{"compound": "orthorhombic PtSi", "space_group": "Pnma", "system": "+4.5% shear strain between [001] and [100]", "method": "PBE", "average nearest-neighbor distance ⟨dNN⟩ [Å]": 2.427, "shortest Si–X distance (X in the first shell) [Å]": 2.397, "largest Si–ligand distance in the first coordination shell [Å]": 2.898}
{"compound": "Zr2Ti3N5", "space_group": "C2/m", "system": "+2% uniaxial strain along [001]", "method": "r2SCAN", "calculated E_gap [eV]": 0.00}
{"compound": "Bi2Pd", "space_group": "I4/mmm", "method": "PBE", "remark": "doubtful: it includes the strain energy of another functional's geometry", "energy relative to the C2/m phase [meV/atom]": 26.37}
{"compound": "InGaAlP3", "space_group": "P3m1", "system": "+2% biaxial strain in the (0001) plane, other dimensions held", "method": "GW (G₀W₀@PBE)", "calculated Eg (direct) [eV]": 1.713}
{"compound": "Li2NbAsO6", "space_group": "R3, rhombohedral", "method": "MACE-MPA-0 (machine-learned potential)", "GH [GPa]": 30.62, "polycrystalline Young's modulus (Hill) [GPa]": 80.78, "elastic stiffness coefficient c11 [GPa]": 196.4, "elastic stiffness coefficient c12 [GPa]": 90.81, "elastic stiffness coefficient c13 [GPa]": 16.25, "elastic stiffness coefficient c33 [GPa]": 99.66}
{"compound": "Hf3WO8", "space_group": "Pmmm, orthorhombic", "system": "(001)-plane biaxial strain: +1%", "method": "PBEsol", "strain energy per atom [meV/atom]": 2.733, "mean biaxial stress (tension positive) [GPa]": 4.237}
{"compound": "Co2MoVAs4", "space_group": "P-6m2, hexagonal", "system": "using the Co2MoVP4 cell parameters", "method": "LDA", "calculated E_gap [eV]": 0.00}
{"compound": "Lu5Co4Ni15C6", "space_group": "P6/mmm, hexagonal", "method": "PBE", "max. atomic spin moment ms [μ_B]": 1.380}
{"compound": "K2NaCl3", "space_group": "P-3m1, trigonal", "system": "(0001)-plane biaxial strain: +1.2%", "method": "PBEsol", "orientationally averaged electronic relative permittivity εr,∞": 2.388, "mean long-wavelength refractive index": 1.545, "birefringence (ne − no)": 0.000}
{"compound": "T2-MgAl2C2", "system": "(11-20)-plane biaxial strain: -2.4%", "method": "HSE06", "calculated E_gap [eV]": 2.37}
{"compound": "2H-barium manganese trioxide", "space_group": "P6_3/mmc, hexagonal", "method": "LDA", "wavenumber of the lowest-lying optical phonon at the Brillouin zone centre (negative if imaginary) [1/cm]": 74.83}
{"compound": "CrFeCo4Ge2", "space_group": "R-3m, rhombohedral", "system": "using the CrFeRh4Ge2 cell parameters", "method": "PBEsol", "total magnetic moment per atom [μ_B/atom]": 1.25}
{"compound": "PbFe2O4", "space_group": "Ama2, orthorhombic", "method": "PBEsol", "remark": "not the ground state", "cell volume per atom [Å³ per atom]": 15.4}
{"compound": "lead zirconate titanate 50/50", "space_group": "R3m, rhombohedral", "method": "HSE06", "calculated Eg (direct) [eV]": 3.911}
{"compound": "CaCdC2O6", "space_group": "R-3, rhombohedral", "method": "PBE", "E_form [eV/atom]": -1.84}
{"compound": "IrCo5", "space_group": "Cmmm, orthorhombic", "system": "[100] axis strained uniaxially by -1%", "method": "MACE-MPA-0 (machine-learned potential)", "cell volume per atom [Å³ per atom]": 11.6}
{"compound": "ordered Zr0.5Ti0.5O2", "space_group": "Cmmm, orthorhombic", "system": "(001) in-plane biaxial strain of +2%, no out-of-plane cell relaxation", "method": "PET-MAD-S 1.6 (machine-learned potential)", "strain energy per atom [meV/atom]": 12.64, "mean biaxial stress (tension positive) [GPa]": 8.280}
{"compound": "Hg6S5Se", "space_group": "P3m1", "method": "LDA", "D_calc [g/cm3]": 7.928, "average nearest-neighbor distance ⟨dNN⟩ [Å]": 2.528, "cell parameter a [Å]": 4.144, "unit-cell parameter c [Å]": 20.32, "mean bond length between the Hg site and its 4 nearest neighbours [Å]": 2.539}
{"compound": "Mn3PtNi2Sb3", "space_group": "P3m1, trigonal", "system": "(0001)-plane biaxial strain: -2%", "method": "SevenNet-0 (machine-learned potential)", "strain energy per atom [meV/atom]": 5.287, "mean biaxial stress (tension positive) [GPa]": -2.251}
{"compound": "LaYbAl2O6", "space_group": "P-3m1, trigonal", "system": "using the YYbAl2O6 cell parameters", "method": "PBEsol", "average nearest-neighbor distance ⟨dNN⟩ [Å]": 1.905, "mean bond length between the La site and its 6 nearest neighbours [Å]": 2.301}
{"compound": "RuAl2", "space_group": "I4/mmm, tetragonal", "system": "(001)-plane biaxial strain: +1%", "method": "PBE", "cell volume per atom [Å³ per atom]": 14.2}
{"compound": "GeSi5", "space_group": "P2/m", "system": "at 1 GPa", "method": "GFN1-xTB (tight binding)", "wavenumber of the lowest-lying optical phonon at the Brillouin zone centre (negative if imaginary) [1/cm]": 65.88}
{"compound": "Ru3Co4Ni", "space_group": "Amm2, orthorhombic", "method": "revPBE", "total magnetic moment per atom [μ_B/atom]": 0.74}
{"compound": "Cu", "space_group": "Fm-3m", "experiment": "longitudinal speed of sound = 4660 m/s, or 4.66 km/s (ultrasonic), transverse speed of sound = 2.26 km/s (293 K, isotropic solid), Debye temperature = 310 K (fcc, 298 K)", "method": "MEAM (force field)", "polycrystalline P-wave velocity [km s⁻¹]": 4.855, "vt (polycrystal) [km s⁻¹]": 2.399, "θD^el [K]": 352.2}